First-principles data

| Formula | Symmetry | Case | Method | Calculated E_gap [eV] |
|---|---|---|---|---|
| Cu₂NiSe₃ | P6̄m2 | under 6 GPa | HSE06 | 0.00 |
| Al₂InN₄Y | Pmm2 | cell parameters taken from InScAl₂N₄ | PBE0 | 2.68 |
| Ge₂O₆SnZr | I4mm | under 6 GPa | PW91+U | 1.63 |
| SnSi2O6 | C2 | at 1.5 GPa | HSE06@PBE | 5.31 |